DFT results

formula & symmetry & functional & computed minimum direct energy gap [eV] \\
\hline
CSe$_{2}$ & #136 & HSE06+D3 & 3.260 \\